compound, symmetry, functional, formation energy [eV/atom], experimental value
ZrTiSe6, Pm, rVV10, -0.9, -
Rh₃Pt, I4/mmm, DFT-PBEsol, 0.0, -
Cd₅STeSe₃, P1, DFT-HSE06, -0.7, -
bridgmanite (magnesium metasilicate), Pnma, SCAN+rVV10, -3.0, "formation enthalpy = -1445.1 kJ/mol (perovskite (orthorhombic), 298 K)"